orthorhombic Sr2BiAlS5 (Cmc21, no. 36) | r2SCAN | mean Sr Bader volume: 18.9 Å^3 | mean Bi Bader volume: 22.2 Å^3 | mean Al Bader volume: 5.4 Å^3 | mean S Bader volume: 31.3 Å^3
Ni5Te4 (I4/m) | r2SCAN | mean Ni Bader volume: 11.8 Å^3 | mean Te Bader volume: 26.2 Å^3
monoclinic Hf2ZnAl2 (C2/m, no. 12) | r2SCAN | mean Hf Bader volume: 17.0 Å^3 | mean Zn Bader volume: 22.0 Å^3 | mean Al Bader volume: 16.7 Å^3
rhombohedral BaNi6Al12 (R-3m, no. 166) | r2SCAN | mean Ba Bader volume: 25.7 Å^3 | mean Ni Bader volume: 26.2 Å^3 | mean Al Bader volume: 9.4 Å^3
monoclinic AgNpBr5 (C2/c, no. 15) | r2SCAN+U | mean Ag Bader volume: 25.0 Å^3 | mean Np Bader volume: 19.9 Å^3 | mean Br Bader volume: 40.0 Å^3
tetragonal SrAgAu2Zn (I-4m2, no. 119) | r2SCAN | mean Sr Bader volume: 19.0 Å^3 | mean Ag Bader volume: 20.8 Å^3 | mean Au Bader volume: 27.2 Å^3 | mean Zn Bader volume: 16.5 Å^3
rhombohedral Ca2Pt3Ga (R-3m, no. 166) | r2SCAN | mean Ca Bader volume: 12.8 Å^3 | mean Pt Bader volume: 23.6 Å^3 | mean Ga Bader volume: 14.5 Å^3
NiRhZnIn (F-43m) | r2SCAN | mean Ni Bader volume: 13.0 Å^3 | mean Rh Bader volume: 17.6 Å^3 | mean Zn Bader volume: 11.8 Å^3 | mean In Bader volume: 14.7 Å^3
monoclinic Cu3Ag (C2/m, no. 12) | r2SCAN | mean Cu Bader volume: 11.9 Å^3 | mean Ag Bader volume: 16.1 Å^3
triclinic C13H18N6O (P-1, no. 2) | r2SCAN+rVV10 | mean C Bader volume: 8.6 Å^3 | mean H Bader volume: 5.9 Å^3 | mean O Bader volume: 16.0 Å^3 | mean N Bader volume: 14.2 Å^3
monoclinic Cs2AcNp2O7 (P21, no. 4) | r2SCAN+U | mean Cs Bader volume: 34.8 Å^3 | mean Ac Bader volume: 21.4 Å^3 | mean Np Bader volume: 16.2 Å^3 | mean O Bader volume: 15.4 Å^3
K2CdPdF6 (Fm-3m) | r2SCAN | mean K Bader volume: 20.8 Å^3 | mean Cd Bader volume: 13.5 Å^3 | mean Pd Bader volume: 14.3 Å^3 | mean F Bader volume: 15.6 Å^3